crystal	theory	result
C-doped Cu Σ5(310) GB (interstitial site 1)	r²SCAN (CP2K, on a learned potential's structure)	specific GB resistivity γ 0.6111 fΩ m²
O/W(110) after exposure to 100 L of O2 at 350 K	r²SCAN (VASP, hop ceiling: 10)	incremental adsorption energy per atom for the last O atoms -3.91 eV; mean E_ad of atomic oxygen -4.10 eV